crystal, case, theory, remark, IR intensity per cell with the field normal to the surface [km/mol]
α-cristobalite SiO2(101) with 4.9 NH2 per nm², "band of the N-C stretch of CH3 bonded to N (mixed with the N-C stretch of CH2 bonded to C and N; skeletal bend at Hf bonded to five N; the higher in wavenumber of 2 such; one mode per cell) at the reacting site after the step N-H* + Hf(NEtMe)4 → N-Hf(NEtMe)3* + HNEtMe, 1.6 nm² cell", rev-vdW-DF2, not checked against measurements; one of several forms of this termination; the product may have lower forms, 4.9